Simulation summary

With r²SCAN, we obtain for a Ga atom (bonded to 5 O; to 4 O without the defect; 3.84 Å from the defect) at an O vacancy (charge +2; the missing O was bonded to 3 Ga; nearest metals Ga at 1.8 Å, Ga at 2.1 Å, Ga at 2.3 Å, In at 2.8 Å and Ga at 3.3 Å) in amorphous oxide with a metal composition of In:Ga:Zn = 1:4:1 (remark: not checked against measurements; a learned potential made the glass; includes a lasting rearrangement of the glass; without the cell's charged background, about 0.2 eV higher per unit of positive charge; with the core hole its sign may differ) an initial-state Ga 1s core-level shift (CLS) from the mean Ga binding energy in the defect-free film of 0.18 eV and a Ga 1s binding energy shift in the initial-state approximation, relative to the same atom without the defect of 0.16 eV. With r²SCAN, we obtain for a Ga atom (bonded to 4 O; 2.78 Å from the defect) at an O vacancy holding two H (charge 0; as two H on metals; the missing O was bonded to 1 In, 1 Ga and 2 Zn; nearest metals Zn at 1.9 Å, Ga at 1.9 Å, Zn at 2.2 Å, In at 2.8 Å and Ga at 3.4 Å) in amorphous oxide with a metal composition of In:Ga:Zn = 3:1:2 (remark: not checked against measurements; a learned potential made the glass; with the core hole its sign may differ) an initial-state Ga 1s core-level shift (CLS) from the mean Ga binding energy in the defect-free film of 0.04 eV and a Ga 1s binding energy shift in the initial-state approximation, relative to the same atom without the defect of 0.01 eV. With r²SCAN, we obtain for a Ga atom (bonded to 4 O; to 5 O without the defect; 2.51 Å from the defect) at an O vacancy (charge +2; the missing O was bonded to 2 In and 1 Ga; nearest metals Ga at 2.5 Å, In at 2.5 Å, In at 2.6 Å, Ga at 2.7 Å and In at 3.4 Å) in amorphous indium-gallium oxide (1:1 In:Ga) (remark: not checked against measurements; a learned potential made the glass; without the cell's charged background, about 0.2 eV higher per unit of positive charge; with the core hole its sign may differ) an initial-state Ga 1s core-level shift (CLS) from the mean Ga binding energy in the defect-free film of 0.60 eV and a Ga 1s binding energy shift in the initial-state approximation, relative to the same atom without the defect of 0.37 eV. Calculations on a Ga atom (bonded to 5 O; 3.55 Å from the defect) at an O vacancy (charge 0; the missing O was bonded to 1 Ga and 2 Zn; nearest metals Zn at 1.3 Å, Ga at 1.8 Å, Zn at 2.8 Å, Ga at 3.0 Å and Zn at 3.1 Å) in amorphous gallium-zinc oxide (2:1 Ga:Zn) with r²SCAN (remark: not checked against measurements; a learned potential made the glass; includes a lasting rearrangement of the glass; with the core hole its sign may differ) yield an initial-state Ga 1s core-level shift (CLS) from the mean Ga binding energy in the defect-free film of -0.61 eV and a Ga 1s binding energy shift in the initial-state approximation, relative to the same atom without the defect of -0.18 eV. Calculations on a Ga atom (bonded to 4 O; 3.22 Å from the defect) at interstitial H (charge +1; as a hydroxyl; nearest metals Zn at 2.5 Å, Zn at 2.5 Å, In at 2.6 Å, In at 2.8 Å and In at 3.1 Å) in InGaZnO4 in the amorphous phase with r²SCAN (remark: not checked against measurements; a learned potential made the glass; includes a lasting rearrangement of the glass; without the cell's charged background, about 0.2 eV higher per unit of positive charge; with the core hole its sign may differ) yield an initial-state Ga 1s core-level shift (CLS) from the mean Ga binding energy in the defect-free film of -0.29 eV and a Ga 1s binding energy shift in the initial-state approximation, relative to the same atom without the defect of 0.15 eV. With r²SCAN, we obtain for a Ga atom (bonded to 6 O; 2.38 Å from the defect) at interstitial H (charge -1; as a hydroxyl; nearest metals Ga at 2.4 Å, Zn at 2.6 Å, In at 2.7 Å, Ga at 2.8 Å and In at 2.9 Å) in amorphous oxide with a metal composition of In:Ga:Zn = 3:2:1 (remark: not checked against measurements; a learned potential made the glass; it may ionize in a larger cell; metals trap two of the electrons, and in HSE06 such forms are almost never as stable as charge +1; without the cell's charged background, about 0.2 eV higher per unit of positive charge; with the core hole its sign may differ) an initial-state Ga 1s core-level shift (CLS) from the mean Ga binding energy in the defect-free film of -0.03 eV and a Ga 1s binding energy shift in the initial-state approximation, relative to the same atom without the defect of 0.24 eV. With r²SCAN, we obtain for a Ga atom (bonded to 5 O; 3.21 Å from the defect) at an O vacancy (charge +2; the missing O was bonded to 4 Ga; nearest metals Ga at 1.9 Å, Ga at 2.1 Å, Ga at 2.4 Å, Ga at 2.6 Å and Ga at 3.1 Å) in amorphous Ga2O3 (remark: not checked against measurements; a learned potential made the glass; without the cell's charged background, about 0.2 eV higher per unit of positive charge; with the core hole its sign may differ) an initial-state Ga 1s core-level shift (CLS) from the mean Ga binding energy in the defect-free film of 0.22 eV and a Ga 1s binding energy shift in the initial-state approximation, relative to the same atom without the defect of 0.21 eV. Calculations on a Ga atom (bonded to 5 O; to 4 O without the defect; 3.51 Å from the defect) at an O vacancy holding one H (charge +1; as H on metal; the missing O was bonded to 1 Ga and 2 Zn; nearest metals Ga at 1.9 Å, Zn at 2.0 Å, Zn at 2.8 Å, Zn at 3.0 Å and Zn at 3.3 Å) in amorphous oxide with a metal composition of In:Ga:Zn = 2:1:1 with r²SCAN (remark: not checked against measurements; a learned potential made the glass; without the cell's charged background, about 0.2 eV higher per unit of positive charge; with the core hole its sign may differ) yield an initial-state Ga 1s core-level shift (CLS) from the mean Ga binding energy in the defect-free film of -0.20 eV and a Ga 1s binding energy shift in the initial-state approximation, relative to the same atom without the defect of -0.04 eV. Calculations on a Ga atom (neighbours O at 1.92, 1.93, 1.95 and 1.97 Å; H at 1.68 Å; nearest metal Zn at 2.96 Å; 1.68 Å from the defect) at an O vacancy holding one H (charge +1; as H on metal; the missing O was bonded to 1 Ga and 3 Zn; nearest metals Ga at 1.8 Å, Zn at 1.9 Å, Zn at 2.4 Å, Zn at 3.0 Å and Zn at 3.2 Å) in amorphous gallium-zinc oxide (1:2 Ga:Zn) with r²SCAN (remark: not checked against measurements; a learned potential made the glass; without the cell's charged background, about 0.2 eV higher per unit of positive charge; with the core hole its sign may differ) yield an initial-state Ga 1s core-level shift (CLS) from the mean Ga binding energy in the defect-free film of 0.15 eV and a Ga 1s binding energy shift in the initial-state approximation, relative to the same atom without the defect of 0.00 eV. Calculations on a Ga atom (bonded to 4 O; 3.71 Å from the defect) at interstitial H (charge -1; as H on metal; nearest metals In at 1.7 Å, Ga at 2.5 Å, Ga at 2.6 Å, Ga at 3.3 Å and Ga at 3.3 Å) in amorphous In-Ga-Zn oxide (In:Ga:Zn = 2:2:1) with r²SCAN (remark: not checked against measurements; a learned potential made the glass; the structure isn't a minimum in HSE06; usually not the lowest form at this charge; without the cell's charged background, about 0.2 eV higher per unit of positive charge; with the core hole its sign may differ) yield an initial-state Ga 1s core-level shift (CLS) from the mean Ga binding energy in the defect-free film of -0.10 eV and a Ga 1s binding energy shift in the initial-state approximation, relative to the same atom without the defect of -0.10 eV. With r²SCAN, we obtain for a Ga atom (bonded to 4 O; 3.53 Å from the defect) at an O vacancy holding one H (charge +1; as H on metal; the missing O was bonded to 1 In, 1 Ga and 2 Zn; nearest metals In at 2.0 Å, Zn at 2.3 Å, Zn at 2.4 Å, Ga at 2.7 Å and Zn at 3.5 Å) in amorphous oxide with a metal composition of In:Ga:Zn = 1:1:2 (remark: not checked against measurements; a learned potential made the glass; includes a lasting rearrangement of the glass; without the cell's charged background, about 0.2 eV higher per unit of positive charge; with the core hole its sign may differ) an initial-state Ga 1s core-level shift (CLS) from the mean Ga binding energy in the defect-free film of 0.54 eV and a Ga 1s binding energy shift in the initial-state approximation, relative to the same atom without the defect of -0.04 eV. Calculations on a Ga atom (bonded to 5 O; 3.28 Å from the defect) at interstitial H (charge +1; as a hydroxyl; nearest metals Ga at 2.4 Å, Ga at 2.4 Å, Ga at 2.7 Å, Ga at 2.8 Å and Ga at 3.0 Å) in amorphous indium-gallium oxide (1:2 In:Ga) with r²SCAN (remark: not checked against measurements; a learned potential made the glass; includes a lasting rearrangement of the glass; without the cell's charged background, about 0.2 eV higher per unit of positive charge; with the core hole its sign may differ) yield an initial-state Ga 1s core-level shift (CLS) from the mean Ga binding energy in the defect-free film of 0.25 eV and a Ga 1s binding energy shift in the initial-state approximation, relative to the same atom without the defect of 0.09 eV. With r²SCAN, we obtain for a Ga atom (with a share of the trapped electrons; neighbours O at 1.89, 1.98 and 2.05 Å; nearest metal Ga at 2.48 Å; 1.66 Å from the defect) at an O vacancy holding one H (charge -1; as H on metal; the missing O was bonded to 3 Ga; nearest metals Ga at 1.5 Å, Ga at 1.7 Å, Ga at 2.1 Å, Ga at 3.2 Å and Ga at 3.4 Å) in amorphous gallium-zinc oxide (5:1 Ga:Zn) (remark: not checked against measurements; a learned potential made the glass; metals trap two of the electrons, and in HSE06 such forms are almost never as stable as charge +1; without the cell's charged background, about 0.2 eV higher per unit of positive charge; with the core hole its sign may differ) an initial-state Ga 1s core-level shift (CLS) from the mean Ga binding energy in the defect-free film of -0.20 eV and a Ga 1s binding energy shift in the initial-state approximation, relative to the same atom without the defect of -0.18 eV. Calculations on a Ga atom (bonded to 4 O; 3.06 Å from the defect) at an O vacancy holding one H (charge -1; as H on metal; the missing O was bonded to 1 In and 2 Zn; nearest metals Zn at 1.9 Å, Zn at 1.9 Å, In at 2.5 Å, Zn at 3.0 Å and Ga at 3.1 Å) in amorphous oxide with a metal composition of In:Ga:Zn = 1:1:4 with r²SCAN (remark: not checked against measurements; a learned potential made the glass; metals trap two of the electrons, and in HSE06 such forms are almost never as stable as charge +1; includes a lasting rearrangement of the glass; without the cell's charged background, about 0.2 eV higher per unit of positive charge; with the core hole its sign may differ) yield an initial-state Ga 1s core-level shift (CLS) from the mean Ga binding energy in the defect-free film of 0.13 eV and a Ga 1s binding energy shift in the initial-state approximation, relative to the same atom without the defect of 0.04 eV. Calculations on a Ga atom (bonded to 5 O; to 4 O without the defect; 3.47 Å from the defect) at an O vacancy holding one H (charge -1; as H on metal; the missing O was bonded to 2 In, 1 Ga and 1 Zn; nearest metals In at 2.0 Å, In at 2.2 Å, Ga at 2.2 Å, Zn at 2.3 Å and Ga at 3.5 Å) in amorphous oxide with a metal composition of In:Ga:Zn = 1:3:2 with r²SCAN (remark: not checked against measurements; a learned potential made the glass; metals trap two of the electrons, and in HSE06 such forms are almost never as stable as charge +1; without the cell's charged background, about 0.2 eV higher per unit of positive charge; with the core hole its sign may differ) yield an initial-state Ga 1s core-level shift (CLS) from the mean Ga binding energy in the defect-free film of -0.12 eV and a Ga 1s binding energy shift in the initial-state approximation, relative to the same atom without the defect of -0.03 eV. With r²SCAN, we obtain for a Ga atom (bonded to 4 O; 2.83 Å from the defect) at an O vacancy holding two H (charge 0; as two H on metals; the missing O was bonded to 1 In and 3 Ga; nearest metals Ga at 2.1 Å, Ga at 2.1 Å, In at 2.3 Å, Ga at 2.8 Å and In at 3.5 Å) in amorphous indium-gallium oxide (1:5 In:Ga) (remark: not checked against measurements; a learned potential made the glass; with the core hole its sign may differ) an initial-state Ga 1s core-level shift (CLS) from the mean Ga binding energy in the defect-free film of 0.51 eV and a Ga 1s binding energy shift in the initial-state approximation, relative to the same atom without the defect of 0.02 eV.